With HSE06, we obtain for Tc_Ge in tetragonal GeO2 (charge +1, spin 1, about C2h symmetry, nucleus: Ge with 6 O at 1.85 to 1.91 Å, 3.48 Å from the atom with the most spin, mean of 4 alike) (remark: the ground state is unsure) an e²qQ/h of ⁷³Ge of 15.3 MHz, a η_Q of 0.24, a spin density integrated over the atom's Voronoi cell of 0.003 electrons, a s-orbital spin population in the atom's PAW sphere of 0.001 electrons, a net p-electron spin within the atom's projector augmented-wave sphere of 0.002 electrons and an atomic d spin population ρ_d (PAW sphere) of 0.001 electrons.